Calculated properties

According to PET-OMat-S (machine-learned potential), tetragonal Cu-Pb compound Cu3Pb (space group I4/mmm) has a frequency of the lowest Γ-point optical mode (negative values denote imaginary frequencies) of 74.75 cm⁻¹.

According to MS-PBEl, tetragonal barium titanium selenide (BaTiSe3) (space group I4/mcm) (remark: doubtful: it includes the strain energy of another functional's geometry) has a ΔEf of -1.48 eV per atom.

According to PBEsol, triclinic NaAuI6 (sodium gold iodide) (space group P-1) (remark: doubtful) has a mean high-frequency relative permittivity of 9.242 and an orientationally averaged refractive index in the long-wavelength limit of 3.040.

At the r²SCAN level, rhombohedral KIrTe2 (potassium iridium telluride) (space group R-3m) shows an isotropic shear modulus μ (Hill approximation) of 27.71 GPa, a Young's modulus (Voigt–Reuss–Hill average) of 69.95 GPa, an elastic stiffness coefficient c11 of 124.0 GPa, an elastic stiffness coefficient c12 of 36.54 GPa and an elastic stiffness coefficient c13 of 27.10 GPa.

According to SevenNet-l3i5 (machine-learned potential), monoclinic Ca-Zn-Sn compound Ca2ZnSn2 (space group C2/m) has a bulk modulus of 40 GPa.

According to r²SCAN, NbRu5Al4 (space group P4/mmm) (at 3 GPa) has a mean density of states in a window of roughly ±0.2 eV centred on EF of 0.575 states/eV per atom.

According to optPBE-vdW, monoclinic Ni-Pd-Sn compound Ni3PdSn3 (space group Cm) has a mean density of states in a window of roughly ±0.2 eV centred on EF of 0.594 states/eV per atom.

At the PBEsol level, tetragonal Cr-Pd compound CrPd8 (space group I4/mmm) (AFM, alternating (110) planes) shows a calculated bandgap energy of 0.00 eV.